Simulation summary

crystal; method; result
Cmmm BiTi8O7(010) on P63/mmc BaAgP(11-20), fit 2; r2SCAN+rVV10; "minimum distance across the interface d_min 2.48 angstrom; interface dipole 0.309 eV"
Pm-3m RuAl(110) on R3c BiAlO3(11-20); r2SCAN+rVV10; minimum distance across the interface d_min 1.76 angstrom
Si (111) with a RbPrSe2 (10-11) overlayer, coincidence cell 3; r2SCAN+rVV10; minimum distance across the interface d_min 2.36 angstrom
TaN (11-20) [P-62m] with a Na (100) overlayer; r2SCAN+rVV10; minimum distance across the interface d_min 2.38 angstrom
SiO2 (100) [I-42d] with a BaZnF4 (010) overlayer; r2SCAN+rVV10; minimum distance across the interface d_min 1.61 angstrom
Fd-3m LaRu2(110) on R-3 MgTiO3(01-12); r2SCAN+rVV10; "minimum distance across the interface d_min 1.98 angstrom; interface dipole 0.261 eV"
BaWO4 (001) with a LaPb3 (100) overlayer; r2SCAN+rVV10; "minimum distance across the interface d_min 2.56 angstrom; interface dipole 0.743 eV"
GaP (110) with a Mo (110) overlayer; r2SCAN+rVV10; "minimum distance across the interface d_min 2.39 angstrom; interface dipole 0.202 eV"
Pm-3m Ni3Ge(110) on Pm-3m RbMnF3(110); r2SCAN+rVV10; "minimum distance across the interface d_min 1.91 angstrom; interface dipole 0.284 eV"
RbCl (100) with a hexagonal C (0001) overlayer; r2SCAN+rVV10; "minimum distance across the interface d_min 3.36 angstrom; interface dipole -0.0657 eV"
RuTe2 (100) with an Al (100) overlayer; r2SCAN+rVV10; "minimum distance across the interface d_min 2.57 angstrom; interface dipole -0.00998 eV"
RuAl2 (111) with a TaB2 (10-11) overlayer; r2SCAN+rVV10; "minimum distance across the interface d_min 2.12 angstrom; interface dipole 0.190 eV"
Ba2ZrS4 (001) with a TbHg (100) overlayer; r2SCAN+rVV10; "minimum distance across the interface d_min 2.62 angstrom; interface dipole 0.969 eV"
Mg2Ge (110) with an Al (111) overlayer, coincidence cell 4; r2SCAN+rVV10; "minimum distance across the interface d_min 2.57 angstrom; interface dipole 0.528 eV"
Fm-3m TaC(100) on P2/c ScTaO4(010); r2SCAN+rVV10; "minimum distance across the interface d_min 2.18 angstrom; interface dipole 0.467 eV"
GaTe (20-1) with a HfTe3 (001) overlayer; r2SCAN+rVV10; "minimum distance across the interface d_min 3.75 angstrom; interface dipole -0.0194 eV"